DFT results

At the GGA-PBEsol level, a W adatom on Rh(110) (remark: the same calculation in r2SCAN+rVV10 missed its lab check on barriers; the adatom is metastable, as it's lower once it enters or rearranges the surface) shows a surface migration energy by the hopping mechanism, second easiest direction of 2.413 eV and a barrier for replacement of a surface-layer atom by the adatom (exchange process) of 0.453 eV.